HgRb2F6 (Fm-3m) by r2SCAN -> average volume per atom 18.2 A^3/atom